Calculated properties

formula, symmetry, case, method, remark, result
CuSbS(100) slab, No. 62, -, DFT-r2SCAN, -, specific surface energy 0.4 J/m2
Fe5Ir7(201) slab, No. 65, -, DFT-r2SCAN, -, specific surface energy 2.2 J/m2
La2Ni2In, P4/mbm, -, DFT-r2SCAN, -, compression modulus 67 GPa
HgCd4S5, R3m, -, DFT-r2SCAN, -, volume 25 Å3/atom
Ti3V3Ge5, No. 12, -, DFT-r2SCAN, -, calculated band gap Eg 0.0 eV
GaNb3O9, No. 26, C_i, "r2SCAN, against HSE06's band edges", -, "donor energy level below the bottom of the conduction band 0.51 eV; min(ET − EV, EC − ET) for the deepest defect level 0.84 eV"
SrCu2O4(103) slab, No. 88, -, DFT-r2SCAN, may be polar, specific surface energy 1.2 J/m2
Mg16Co15InGe16, No. 121, -, DFT-r2SCAN, -, compression modulus 87 GPa
HfTaN2, Pbcm, -, OFR2, -, net magnetic moment μ 0.0 μ_B/atom
ZrTa2C2, Immm, -, DFT-r2SCAN, -, shear modulus 143 GPa; tensile modulus 352 GPa
Nb7Ru6B8, No. 175, -, DFT-r2SCAN, -, shear modulus 170 GPa; tensile modulus 426 GPa
Ti3C2Sb(0001) slab, No. 194, -, "PET-MAD, on structures that it relaxed and DFT didn't", "on (0001), nearest to Sb", "Ea(H2(g) dissociative adsorption, MLIP//MLIP) 0.363 eV"
wurtzite zinc sulfide(11-20) slab, No. 186, -, DFT-r2SCAN, -, non-dissociative H2 adsorption energy with the r2SCAN functional -0.06 eV
SrBi2O4, No. 12, -, r2SCAN+rVV10, -, energy per unit area required to peel a layer from the bulk 22.3 meV/Å²
Cd3Zn12CoSe16(310) slab, No. 217, -, DFT-r2SCAN, -, specific surface energy 0.8 J/m2
antimony arsenide (SbAs), No. 160, (0001)-oriented surface, r2SCAN+D4, -, specific surface energy 0.3 J/m2